Computed values

With RPBE//r²SCAN+rVV10, we obtain for the etch step (*O)3Si(OH) + HF(g) + H2O(g) → (*O)2SiF(OH) + *OH + H2O(g) (HF breaking the Si-O back bond, with H2O as the proton's relay) on amorphous SiO₂ surface bearing 1.4 free OH groups per square nanometer (at the Si that starts bonded to O at 1.62, O at 1.63, O at 1.65 and O at 1.66 Å, whose 1.66 Å bond breaks, 1.45 nm² cell) (remark: r2SCAN+rVV10 missed its lab check on barriers; one patch of a glass that a learned potential made; one site of one small amorphous model; other bonds change too; the surface is metastable, as it has a lower form) an effective activation energy E_a,eff (largest rise from any state to any subsequent state, desorption included) of 1.08 eV.
Calculations on the etch step *OH + *OH → *O + H2O(g) (H2O forming from OH and a neighbouring OH; once the site has reacted with 2 HF) on α-Al₂O₃ (1-102) surface without adsorbates (1.22 nm² cell) with HSE06-D3(BJ)//r²SCAN+rVV10 (remark: not checked against measurements; a better way to the gas may need less; the initial surface may have a lower form) yield an effective activation energy E_a,eff (largest rise from any state to any subsequent state, desorption included) of 3.92 eV.
With RPBE//r²SCAN+rVV10, we obtain for the etch step (*Si)(*SiH)2SiH + F2(g) → (*Si)(*SiH)2SiF + HF(g) (F2 replacing H) on Si(110), with one H on each top Si atom (1.25 nm² cell) (remark: r2SCAN+rVV10 missed its lab check on barriers; a lower path may exist; for an etchant aimed at that atom, though a free one may go elsewhere; no saddle was found; the molecule's second half may instead land elsewhere or escape) an effective activation energy E_a,eff (largest rise from any state to any subsequent state, desorption included) of 0.00 eV.
Calculations on the ligand transfer F* + HCl → Cl* + HF, which hands Cl to a top La atom (originally bonded to 9 F) on (0001) LaF₃ (1.33 nm² cell) with HSE06-D3(BJ)//r²SCAN+rVV10 (remark: r2SCAN+rVV10 missed its lab check on barriers; a more strongly bound state lies off this path) yield an E_a,overall (largest rise from any state to a later one, incl. desorption) of 0.46 eV.
With r²SCAN+rVV10, we obtain for the ligand transfer F* + Zn(CH3)2 → CH3* + ZnF(CH3), which hands CH3 to a top In atom (originally bonded to 6 F) on (01-12) InF₃ (1.17 nm² cell) (remark: this method missed its lab check on barriers; a barrierless path may exist; a lower path may exist; the product has a lower form; the saddle may be that of another motion) an E_a,overall (largest rise from any state to a later one, incl. desorption) of 2.35 eV.
Calculations on the ligand transfer F* + TiCl4 → Cl* + TiFCl3, which hands Cl to a top Al atom (originally bonded to 5 F; already with 1 Cl in place of as many F) on 5-fold site of α-AlF₃(01-12) (1.92 nm² cell) with RPBE//r²SCAN+rVV10 (remark: r2SCAN+rVV10 missed its lab check on barriers; a higher saddle may lie on the way; no saddle was found; other bonds change too; the barrier may be largely the molecule's release from another site; the ligand ends on another atom) yield an E_a,overall (largest rise from any state to a later one, incl. desorption) of 0.17 eV.
With rev-vdW-DF2//r²SCAN+rVV10, we obtain for the etch step *OH + *OH → *O + H2O(g) (H2O forming from OH and a neighbouring OH; once the site has reacted with 2 HF) on pristine bixbyite In₂O₃(111) (1.78 nm² cell) (remark: not checked against measurements; a better way to the gas may need less; the initial surface may have a lower form) an effective activation energy E_a,eff (largest rise from any state to any subsequent state, desorption included) of 2.49 eV.
Calculations on inward hopping of B at the Mo (111) facet (1.9 B atoms/nm², from its most stable site up to 2.15 Å deep to that 2.15 to 4.3 Å deep) with RPBE on rescaled rev-vdW-DF2 geometries (remark: not checked against measurements; a host atom moved far off its site) yield an overall activation energy (no ZPE) of 2.03 eV.
With ωB97M-V//r²SCAN+rVV10, we obtain for the ligand transfer Cl* + Hacac → acac* + HCl, which hands acac to a top Zn atom (originally bonded to 4 Cl) on δ-phase ZnCl₂(100) (1.82 nm² cell) (remark: r2SCAN+rVV10 missed its lab check on barriers; a lower path may exist; the product has a lower form) an E_a,overall (largest rise from any state to a later one, incl. desorption) of 1.58 eV.
With r²SCAN+rVV10 on rescaled rev-vdW-DF2 geometries, we obtain for O in-diffusion at Si/Ti-terminated TiSi(210) (axes b < c < a, the most weakly bound atom of an adsorbed layer of 10.3 O atoms/nm² (10 per cell), with the others left on the surface, from its most stable site on the surface to that up to 2.15 Å deep) (remark: not checked against measurements) an overall activation energy (no ZPE) of 0.84 eV.
Calculations on the reaction O-H* + O-SiH2(NEt2)* → (O)2SiH2* + HNEt2 (later ligand exchange; following O-H* + SiH2(NEt2)2 → O-SiH2(NEt2)* + HNEt2; the grafted Si is bonded to one O of the surface) on hydroxylated m-HfO₂(-111) (2.3 terminal OH nm⁻², 2.3 bridging OH nm⁻²) (1.31 nm² cell) with HSE06-D3(BJ)//r²SCAN+rVV10 (remark: r2SCAN+rVV10 missed its lab check on barriers; other bonds change too; the path ends above the lowest product, and the step's own rise may be far lower) yield an overall ΔE‡ including the desorption step (greatest rise from any state to any that follows it) of 1.30 eV.
With r²SCAN+rVV10 on rescaled rev-vdW-DF2 geometries, we obtain for outward diffusion of F at the Si-terminated hexagonal MoSi₂(10-11) surface (the most weakly bound atom of an adsorbed layer of 9.8 F atoms/nm² (7 per cell), with the others left on the surface, from its most stable site 2.15 to 4.3 Å deep to that up to 2.15 Å deep) (remark: not checked against measurements; metastable, as a structure with a displaced host atom lies lower) an overall activation energy (no ZPE) of 0.65 eV.
Calculations on the reaction O-H* + Zr(NMe2)4 → O-Zr(NMe2)3* + HNMe2 (first ligand exchange) on Ge(100)-(2×1) with each dimer carrying OH on one atom and H on the other, OH always on the same side of the row (1.28 nm² cell) with HSE06-D3(BJ)//r²SCAN+rVV10 with a ωB97M-V cluster correction (remark: r2SCAN+rVV10 missed its lab check on barriers; no saddle was found; the barrier from the intact adsorbed state is unknown) yield an E_a,overall incl. desorption (largest energy increase from any state to a later one) of 0.98 eV.
With r²SCAN+rVV10 on rescaled rev-vdW-DF2 geometries, we obtain for S diffusion toward the bulk at the Si-terminated Mo₃Si(110) surface (1.5 S atoms/nm², from its most stable site up to 2.15 Å deep to that 2.15 to 4.3 Å deep) (remark: not checked against measurements; a host atom moved far off its site; metastable, as a structure with a displaced host atom lies lower) an overall activation energy (no ZPE) of 2.67 eV.
With r²SCAN+rVV10 on rescaled rev-vdW-DF2 geometries, we obtain for outward diffusion of O at the Si/Ti-terminated C54-TiSi2(131) surface (axes a < b < c, 1.4 O atoms/nm², from its most stable site up to 2.15 Å deep to that on the surface) (remark: not checked against measurements; run without spin, though it may be magnetic) an overall activation energy (no ZPE) of 0.13 eV.
Calculations on the ligand transfer F* + Zn(C2H5)2 → C2H5* + ZnF(C2H5), which hands C2H5 to a top Al atom (originally bonded to 4 F and 2 O) on AlOF in the amorphous phase (1.39 nm² cell) with rev-vdW-DF2//r²SCAN+rVV10 (remark: r2SCAN+rVV10 missed its lab check on barriers; a more strongly bound state lies off this path; one site of one small amorphous model; the ligand ends on another atom; the starting site has a lower form) yield an E_a,overall (largest rise from any state to a later one, incl. desorption) of 1.61 eV.